First-principles data

MnTiVSe4 (space group P1), Mg substituting for Ti, 1 in 4
functional: DFT-HSE06
calculated largest energy gap near the Fermi level: 1.200 eV
calculated gap between the highest occupied and lowest unoccupied levels: 1.200 eV
total magnetic moment per cell: 0.000 μB
largest local spin magnetic moment μ_spin: 4.570 μB

Y4CBiSb (space group Cmcm)
functional: DFT-HSE06
near-Fermi-level density of states (DOS, window half-width ≈ 0.4 eV): 0.619 states/eV per atom
enthalpy of mixing ΔH_mix from the I4/mmm end members Y4CSb2 and Y4CBi2: 2.112 meV per atom

Pb2RuBiO6, slab cut parallel to the (001) plane, about 8 Å thick (on the ordered crystal's own axes), with Sn for the outermost Pb
functional: DFT (LDA)
near-Fermi-level density of states (DOS, window half-width ≈ 0.2 eV): 0.443 states/eV per atom
spin polarisation of the electronic states near the Fermi level: 16.75 %
largest local spin magnetic moment μ_spin: 1.263 μB

Hf5Zn (space group Cmmm, orthorhombic), point defect Mo_{Hf} (site 1 of 3), 1 in 30
functional: HSE12s
near-Fermi-level density of states (DOS, window half-width ≈ 0.4 eV): 0.785 states/eV per atom

In2Si2O7 (space group Fd-3m)
functional: rSCAN
hole effective mass (harmonic mean over directions): 1.629 m_e

Au4Ag3Bi (space group Pmma, orthorhombic)
functional: DFT-HSE06
remark: doubtful
near-Fermi-level density of states (DOS, window half-width ≈ 0.4 eV): 0.233 states/eV per atom

AlSiO3 (space group P-31m, trigonal)
functional: M06-2X
calculated energy gap: 7.19 eV

La2H4BrCl (space group P2/m, monoclinic)
functional: PET-MAD-S 1.6+D3(BJ) (machine-learned potential)
atomic volume: 18.0 Å³ per atom

SrIr2In2 (space group P4/nmm)
functional: r²SCAN+D3(BJ)-ATM
near-Fermi-level density of states (DOS, window half-width ≈ 0.4 eV): 0.391 states/eV per atom

HfNi3Zn2 (space group P-3m1), (10-10) surface, 3.6 Å film
functional: DFT-r2SCAN
near-Fermi-level density of states (DOS, window half-width ≈ 0.2 eV): 0.428 states/eV per atom

Na2ZnGe2S6 (space group Cc, monoclinic), point defect Hg_{Na} (6-fold site), 1 in 8
functional: DD-r²SCANH
remark: doubtful
calculated largest energy gap near the Fermi level: 1.630 eV
lab value: undoped Na2ZnGe2S6 (Cc): band gap = 3.25 eV

Ca3Pd2In3Ge (space group P-62m), (10-10) surface, 13.1 Å film
functional: HSE12s
E_vac − EF: 3.08 eV

Rh3CoRu4 (space group P2/m, monoclinic)
functional: DFT-r2SCAN
atomic volume: 13.4 Å³ per atom

HoH2O2Cl (space group P21/m, monoclinic), (010) facet, 3.6 Å film
functional: PBEsol+SOC
magnetic moment per atom: 0.65 Bohr magnetons per atom

LiCd2GaS4 (space group I-42m, tetragonal), point defect V_{Cd}^0, 32-atom cell, from the pure elements
functional: GAM
energy of formation: 4.07 eV

SrMg2SnSi (space group I4mm, tetragonal), (100) facet, 6.9 Å film
functional: DFT-PBEsol
E_vac − EF: 3.74 eV